DFT results

LDA+U run on lithium hexafluoroplumbate (P-31m, no. 162) (remark: doubtful) finished: hole effective mass (harmonic mean over directions) = 4.948 mₑ
TASK run on C6H8P2 (P21/c) finished: hole effective mass (harmonic mean over directions) = 0.572 mₑ